With hybrid DFT (HSE06), we obtain for molybdenum incorporated on the germanium sublattice in triclinic Ge₄Se₃S in P-1, No. 2 (ordered alloy, Wyckoff position 2i with 1 S and 2 Se neighbors at an average distance of 2.53 Å) a minimum Mo–Ge interatomic distance in charge state -2 of 2.47 angstrom and a molybdenum displacement from the lattice site in the -2 charge state of 0.86 angstrom.